Computed values

Task: estimate the r2SCAN meta-GGA result for B2 ScRu (Pm-3m, cubic).
Answer: root-mean-square Fermi velocity 7.01 10⁵ m/s

Q: What does r2SCAN meta-GGA give for Hf<sub>2</sub>TiSb (I-42m, tetragonal)?
A: The root-mean-square Fermi velocity is 1.51 10⁵ m/s.